F diffusion along the Σ7 (321)[-111] symmetric tilt grain boundary in bcc W by RPBE (remark: the same calculation in r2SCAN missed its lab check) → migration barrier of the interstitial F (along [-111]) 0.37 eV, migration barrier of the interstitial F (along [1-45]) 3.08 eV
F diffusion along the coincidence interface of Rh(111) with Al-terminated α-Al2O3(0001), matched at 3:1 surface cells, rotated by 30°, Al2O3 strained by -2.2% and -2.2% by RPBE (remark: the same calculation in r2SCAN missed its lab check; an idealized interface; some host atoms leave their sites in the lowest form; the cell's two interfaces act on each other across the thin layer) → migration barrier of the interstitial F (along [-101]) 0.52 eV, migration barrier of the interstitial F (along [1-21]) 0.52 eV
F diffusion along the Σ3 (112)[1-10] symmetric tilt grain boundary in bcc Mo by RPBE (remark: the same calculation in r2SCAN missed its lab check) → migration barrier of the interstitial F (along [1-10]) 0.77 eV, migration barrier of the interstitial F (along [11-1]) 0.89 eV